1. trigonal SnPdLa (P31m), neutral palladium monovacancy (V_Pd) (next to 3 La and 6 Sn), 27-atom supercell, elemental reference states: r2SCAN+SOC (remark: doubtful: it includes the strain energy of another functional's geometry) defect formation energy 1.92 eV
2. rhombohedral BiCa₂SbO₆ (R3), neutral oxygen monovacancy (V_O) (4-fold site), 40-atom supercell, elemental reference states: r2SCAN meta-GGA defect formation energy 4.24 eV
3. In5P4As (C2/m), neutral O interstitial, 30-atom cell, from the pure elements: HSE06 hybrid DFT (remark: doubtful: it includes the strain energy of another functional's geometry) defect formation energy -2.27 eV
4. rhombohedral Al₂In₆P₇Sb (R3m), neutral indium monovacancy (V_In) (site 6 of 6), 48-atom supercell, elemental reference states: r2SCAN meta-GGA defect formation energy 4.22 eV
5. WMo2C3 (P-62m), neutral Mo-on-W antisite, 36-atom cell, from the pure elements: PET-OMAD-S (machine-learned potential) defect formation energy 0.04 eV
6. TiMo4S8Se2, neutral Se-on-Mo antisite (site 3 of 4) in a sheet, 30-atom cell, from the pure elements: HSE06 hybrid DFT (remark: doubtful: it includes the strain energy of another functional's geometry) defect formation energy 6.36 eV
7. orthorhombic NiBa₄ (Fdd2), neutral barium interstitial (Baᵢ), 30-atom supercell, Ni-rich conditions: r2SCAN+rVV10 (remark: doubtful: it includes the strain energy of another functional's geometry) defect formation energy 1.16 eV
8. Cd6STe5 (P3m1), neutral Cd vacancy (site 4 of 6), 36-atom cell, from the pure elements: DFT (PBEsol) defect formation energy 2.34 eV